HSE06 predicts that Cs2LiRhF6 (space group Fm-3m) has a theoretical density of 5.085 g/cm3, an avg. NN distance rNN of 2.243 Å, a cell parameter a of 8.616 Å and a mean distance d_avg of the 6 nearest atoms from the Li site of 2.304 Å.